ordered Si0.75Ge0.25O2 [P1] by HSE06 -> density 2.389 g/cm^3, ⟨dNN⟩ 1.621 Å, lattice constant a 5.058 Å, unit-cell edge length b 6.734 Å, cell parameter along the c axis 6.747 Å, mean Si–neighbor distance (4 nearest neighbors) 1.613 Å